Simulation summary

Cd on Mg's site in MgO (Fm-3m) (in its lowest form at each charge) was studied in DD-r2SCAN (remark: not checked against measurements), where its isotropic principal value of the elastic dipole (positive if it expands the crystal) (charge 0) equals 9.9 eV.
Within transition-state theory on optB88-vdW//r2SCAN+rVV10, the reaction [C5H4N]* + Ru(dmbd)(CO)3 → [C5H4N]Ru(dmbd)(CO)2* + CO (Ru(dmbd)(CO)3 = tricarbonyl(2,3-dimethylbutadiene)ruthenium) at a full inhibitor layer of pyridine (bound by pyridine → C5H4N* + ½ H2; 4.5 per nm²) on bare TiN(100) (1.78 nm² cell, gas at 10 Pa) (remark: not checked against measurements; a structure isn't fully relaxed; from a constrained structure, not a true saddle; its electronic state is in doubt; the final products' energy is unknown; with estimated vibrations) is found to have a log10 of the net rate per site in s⁻¹, ignoring competing reactions (150 °C) of -70.3, a log10 of the net rate per site in s⁻¹, ignoring competing reactions (250 °C) of -57.5 and a log10 of the net rate per site in s⁻¹, ignoring competing reactions (350 °C) of -48.8.
Within r2SCAN ΔSCF on r2SCAN+rVV10 geometries, a C atom (in C2H6Al; bonded to 3 H and Al; one of 2 alike) of the adsorbed product of the step O-H* + AlMe3 → O-AlMe2* + CH4 on amorphous InGaZnO4 surface at a coverage of 6.9 OH per nm² (at a coverage of 0.86/nm²) (remark: its lab check passed, but had no case like this; one small patch, and a learned potential made the glass; the surface is metastable, as it has a lower form; the product may have lower forms) is found to have a core-level C 1s binding energy (from the vacuum level of the adsorbate-free surface, calibrated to one measured line) of 287.80 eV.
Within CCSD(T)//ωB97X-D3(BJ), dissociative ionization of gaseous TiCl(NH2)2 by electron impact to give TiCl(NH2) + NH2⁺ + 2 e⁻ (remark: not checked against measurements) is found to have a thermochemical threshold energy at 0 K of 15.31 eV.